Crystal, Case, Functional, Remark, Minimum adsorbate–surface Al–Ru distance [Å], Minimum adsorbate–surface C–Ru distance [Å], Minimum adsorbate–surface H–Ru distance [Å], Longest Al–C bond in the adsorbed species [Å], Maximum C-C bond length within the adsorbate [Å], Longest C–H bond in the adsorbed species [Å]
Al(CH3CH(CH2)CH3)3 adsorbed on Al-terminated RuAl(100) precovered with 22.3 Ru per nm², 1.61 nm² cell, rev-vdW-DF2, a bond is so stretched that an adsorbate may be little more than its pieces; an adsorbed state may be short-lived; it may split as it lands; the search may have missed a lower arrangement of the layer, 2.59, 2.16, 1.91, 2.38, 1.55, 1.16